Calculated properties

Compound  Space group  Case  Method  Result
monoclinic LiBi3S5  C2/m, no. 12  -  r²SCAN+rVV10  bulk modulus B 47 GPa
hexagonal RbYTe2  P6_3/mmc, no. 194  -  r²SCAN+rVV10  volume 37.0 Å3/atom
tetragonal Y7Sn3C2  I4/mmm, no. 139  (001) slab  r2SCAN  ΔE_H* (r2SCAN) 0.324 eV; *CO adsorption energy ΔE from r2SCAN -0.85 eV; ΔE(H*) − ΔE(CO*) computed with r2SCAN 1.17 eV
Rb(O2)3  C2/c  (20-1) surface  r2SCAN  γ_surf 0.14 J m-2
tetragonal ZnIn2SnP4  I-42m, no. 121  -  HSE06  valence band complexity factor N_v*K* from HSE06 1.5; m_h* in the lightest direction (HSE06) 0.52 m₀; HSE06-calculated hole mass m_h along the highest-mass direction 0.57 m₀; minimum same-k energy spacing between the topmost valence band and the next near the valence band maximum in HSE06 0.02 eV; assured hole Fermi surface complexity factor (HSE06) 1.5; assured valence-band density of states effective mass at the HSE06 level 0.70 m₀
monoclinic Zr2BeSi  P2_1/m, no. 11  -  r2SCAN  crystal density 5.35 g/cc; energy relative to competing phases -3 meV/atom; cohesive energy 5.65 eV/atom; D(E_F) 0.59 per eV per atom
monoclinic AgCdGaTe3  Cm, no. 8  (010) slab  the study of adsorption in HSE06 (starting from r²SCAN+rVV10's structures)  ΔE_O* (HSE06) 1.77 eV; ΔE_S* (HSE06) 0.56 eV; oxygen adsorption energy minus sulfur adsorption energy with the HSE06 hybrid functional 1.22 eV
PdSeO4  C2/c  -  r2SCAN  conduction-band effective mass 3.36 m₀
CNSF5  Pnma  -  r²SCAN+rVV10  depth of the in-gap state of the self-trapped hole 3.73 eV; hole self-trapping energy 1.25 eV; self-trapped hole (STH) migration energy 0.326 eV
rhombohedral GaSiSe  R3m, no. 160  -  r²SCAN+D4  theoretical energy gap 0.00 eV
cubic ordered In0.75Ga0.25P  P-43m, no. 215  -  HSE06  formation energy -0.36 eV/atom
orthorhombic Ag2SnTe2Se  Cmc2_1, no. 36  (100) slab  r²SCAN+rVV10  EA (semi-local DFT) 4.89 eV; semi-local DFT ionization potential (IP) 5.05 eV